Simulation summary

| crystal | space group | system | method | remark | result |
|---|---|---|---|---|---|
| amorphous oxide with a metal composition of In:Ga:Zn = 2:1:3 | - | In atom (bonded to 6 O; to 5 O without the defect; 3.57 Å from the defect) at interstitial H (charge -1; as a hydroxyl; nearest metals Zn at 2.4 Å, Ga at 2.5 Å, In at 2.7 Å, In at 2.7 Å and In at 2.7 Å) | HSE06 on r²SCAN geometries | such values missed their lab check, which had only other elements; a learned potential made the glass; metals trap two of the electrons, and in HSE06 such forms are almost never as stable as charge +1; includes a lasting rearrangement of the glass | indium-115 quadrupolar coupling C_Q -76 MHz |
| SrAu₅ | P6/mmm, hexagonal | r2SCAN-relaxed structure | r2SCAN | - | specific Sharvin conductance, (0001) plane 0.713 ×10¹⁵ S/m²; specific Sharvin conductance, (101̄0) plane 0.470 ×10¹⁵ S/m²; specific Sharvin conductance, (112̄0) plane 0.487 ×10¹⁵ S/m²; specific Sharvin conductance, (101̄1) plane 0.654 ×10¹⁵ S/m² |
| orthorhombic NiSi | Pnma, orthorhombic | complex of a missing Ni atom and a Ga-on-Ni substitution, in the most stable geometry along its diffusion pathway | RPBE | a rival form or path lies close; not checked against measurements | trace of the relaxation volume tensor 2.4 Å3 |
| solid Hf(C14H24N)(C7H7) (C14H24N has SMILES Cc1c(C(C)(C)C)[n-]c(C(C)(C)C)c1C, C7H7 has SMILES C1=CC=C[CH-]C=C1) | - | molecular crystal, space group P212121, 4 formula units per primitive cell, hypothetical packing copied from the Zr analogue | PBE0-D4//rev-vdW-DF2 | the same calculation in rev-vdW-DF2 missed its lab check on differences between like compounds | electronic energy change on sublimation (no vibrational terms) 103.4 kJ/mol; heat of sublimation at 298 K (approximated as static energy − 2RT) 98.4 kJ/mol; DFT-D4 dispersion term in the electronic sublimation energy 119.2 kJ/mol |
| amorphous form of InGaZnO₄ | - | In atom (bonded to 4 O; 3.09 Å from the defect) at interstitial H (charge +1; as a hydroxyl; nearest metals Ga at 2.5 Å, In at 2.7 Å, In at 2.8 Å, Ga at 3.1 Å and In at 3.1 Å) | HSE06 on r²SCAN geometries | such values missed their lab check, which had only other elements; a learned potential made the glass | indium-115 quadrupolar coupling C_Q -159 MHz |
| gas-phase reaction CH3CH2OH + Si(OCH3)(OSiH3)3 → Si(OH)(OSiH3)3 + CH3CH2OCH3 | - | second reactant: a molecular model of a methoxy group; surface modeled: silica | ωB97M-V//ωB97X-D3(BJ) | not checked against measurements | molar reaction enthalpy ΔrH at T = 298 K -16.3 kJ/mol; ΔG of reaction at 100 °C and 1 bar -15.8 kJ/mol; ΔG of reaction at 200 °C and 1 bar -16.2 kJ/mol; ΔG of reaction at 300 °C and 1 bar -16.8 kJ/mol; ΔG of reaction at 400 °C and 1 bar -17.4 kJ/mol |
| iPrOH adsorbed on dried amorphous SiO2, with strained, exposed Si and 1.4 free OH per nm² | - | coverage 0.69 per nm², reacted: split into C3H7O (on Si) and H (on O), 1 O-H bond opened | ωB97M-V//r²SCAN+rVV10 | the same calculation in r2SCAN+rVV10 missed its lab check; one small patch, and a learned potential made the glass; the surface is metastable, as it has a lower form; other products may be lower | reactive adsorption energy from the gas (negative if exothermic) -2.42 eV |
| TS2 for Sn–O cleavage in Sn(OH)₃-OSn(OH)₃ (SnO₂ cluster model) by F⁻ in water | - | 6 further explicit waters, etchant at 1 mol/L, a path on which the metal first binds the new group; at this point: H transfer | ωB97M-V/SMD//B3LYP-D4 | - | Sn-O Wiberg bond order (bond to the leaving group) 0.28; q_IAO(central Sn) 1.96 e; IAO charge on the leaving O -0.76 e |
| anatase TiO₂ | I4₁/amd, tetragonal | complex of a missing O atom and an Al-on-Ti substitution, energetically preferred configuration in each charge state | HSE06 | an unsure charge correction; the supercell may bias an open shell's anisotropy; not checked against measurements | thermodynamic transition level ε(+2/+1) relative to the valence band maximum at a hydrostatic volumetric strain of +1.5% 0.661 eV; (+2/+1) charge transition level above the VBM at +2% biaxial strain in the (001) plane 0.643 eV; CTL (+2/+1) from the valence band edge at +1% strain, [100] uniaxial loading, most favourable orientation 0.612 eV |
| gas-phase dissociation Ti(C5Me5)(OMe)2⁺ → Ti(C5Me5)(OMe)⁺ + OCH3 | - | - | ωB97M-V//ωB97X-D3(BJ) | not checked against measurements | ΔE_diss(0 K) 3.91 eV |
| Y substituting for W adjacent to V_S in free-standing monolayer 2H-WS₂ | - | - | r²SCAN+rVV10 + SOC | such values missed their lab check | donor level (0/+) above Ev -0.25 eV; donor ionization energy (0/+) 1.96 eV; (+1/0) charge transition level relative to the vacuum level -5.97 eV; acceptor ionization energy (-/0) 0.70 eV; acceptor level (-/0) below Ec 1.01 eV; (0/-1) charge transition level relative to the vacuum level -5.03 eV |
| HfSiO₄ | I4₁/amd, tetragonal | missing O atom, net spin moment: 0 μB for charge 0, 1 μB for charge -1 | HISS | one charge is never the lowest (negative U) | mass-weighted atomic displacement between the relaxed 0 and -1 charge states 6.05 amu^½ Å; maximum displacement of any atom between the q = 0 and q = -1 geometries 0.42 Å |
| the gas-phase reaction InH3(PH3) → InH3 + PH3 | - | - | PBE0-D3(BJ) | - | reactant In-P distance to the leaving group 2.784 Å; cumulative Wiberg-Mayer bond order of the leaving ligand to the remaining fragment 0.49; relaxed force constant of the bond that breaks 38 N/m; q_Bader(leaving ligand) in the reactant 0.12 e; electronic bond dissociation energy without fragment relaxation 60 kJ/mol |
| YPdSn | Pnma | axes b < a < c | r2SCAN | - | unit cell dimension a 7.231 Å; b-axis length 4.614 Å; unit-cell edge length c 7.936 Å |
| NH₂/NH-terminated amorphous Si₃N₄ (4.3 NH₂/nm², 4.3 NH/nm²) | - | reaction N-H* + HfCl4 → N-HfCl3* + HCl at a full inhibitor layer of acetylacetone (enol) (bound by Hacac + NH2* → C5H7O2* + NH3; 3.4 per nm²), slab cell with a surface area of 1.16 nm² | ωB97M-V//r²SCAN+rVV10 | not checked against measurements; an unconfirmed saddle; its edge-sharing tetrahedra may be unusually reactive; one patch of a glass that a learned potential made; the slab has a lower form | ΔE‡ relative to the separated reactants 1.40 eV; transition-state energy relative to the adsorbed state 2.83 eV; ΔE‡ shift of the TS level by the inhibitor (inhibited − uninhibited, best site on each) 2.72 eV |
| gas-phase electron-impact dissociative ionization e + TiBr₂ → TiBr⁺ + Br + 2e | - | - | CCSD(T)//ωB97X-D3(BJ) | not checked against measurements | thermochemical threshold Eth(0 K) 11.48 eV |
| wz-AlN:Mg,V with 4.17% Mg and 2.08% V as percentages of all cation sites | - | 0 GPa, Al₄₅Mg₂VN₄₈ quasirandom supercell, single configuration | LDA | - | static dielectric constant in the c-plane, strain-clamped 8.51; static relative permittivity εr along c at constant strain 10.27 |
| gas-phase electron-impact dissociative ionization e + SiHFBr → SiHBr⁺ + F + 2e | - | - | CCSD(T)//ωB97X-D3(BJ) | not checked against measurements | thermochemical threshold Eth(0 K) 14.09 eV |
| monoclinic ZrO2 | P21/c | Ta on Zr's site | HSE06 | a lower state may be missing; this method missed its lab check on levels | free-to-bound emission linewidth at 300 K (hole capture in charge state 0) 0.65 eV |
| gaseous ZrCl2(NMe2)2 | - | name: dichlorobis(dimethylamido)zirconium | B2GP-PLYP-D3(BJ)//ωB97X-D3(BJ) | not checked against measurements | first vertical ionization energy 8.56 eV; AIE 7.82 eV; adiabatic EA 0.39 eV; anion vertical detachment energy 1.00 eV |
| zinc-blende InP | - | H in an interstitial position, charge +1, C3v symmetry, atom: the defect's H, with 1 P and 1 In as neighbours | r2SCAN | further local modes may be missing | ωE (stiffest axis, all other atoms clamped) 2325 cm^-1; Einstein-oscillator wavenumber ν̃_E for one atom vibrating along its second-stiffest axis in an otherwise rigid lattice 388 cm^-1; Einstein-oscillator wavenumber ν̃_E for one atom vibrating along its axis of smallest force constant in an otherwise rigid lattice 383 cm^-1 |
| gas-phase dissociative electron attachment e⁻ + i-C3F7CN → CF3CFCN + CF3⁻ | - | parent molecule: heptafluoroisobutyronitrile | ωB97M-V//ωB97X-D3(BJ) | not checked against measurements | thermochemical threshold Eth(0 K) 1.64 eV |
| hydroxylated m-HfO₂(1̄11) slab with 2.3 singly coordinated and 2.3 bridge-bonded OH groups per nm² of surface | - | C atom (bonded to 3 H and C; one of 4 alike) of intact adsorbed Hf(NEtMe)4, coverage 0.76 × 10¹⁴ cm⁻² | r²SCAN+rVV10 | - | C–H bond length 1.09 Å; C–C bond length 1.52 Å; z − z(top heavy atom of the adsorbate-free surface) 2.7 Å |
| bare Rh(111) surface | - | surface Rh atom (bonded to H and 9 Rh, and to Si of the adsorbate; 0.1 Å above the adsorbate-free surface's top heavy atom; one of 6 alike) beside reacted trisilylamine (split into H3NSi3 (on Rh) and 6 × H (on Rh)), coverage 1.01 × 10¹⁴ cm⁻² | RPBE ΔSCF on r²SCAN+rVV10 geometries | its lab check passed, but had no case like this; other products may be lower | Rh 3d5/2 binding energy (referenced to the Fermi level, calibrated to one measured line) 307.10 eV; Rh 3d5/2 BE shift from the substrate signal -0.12 eV |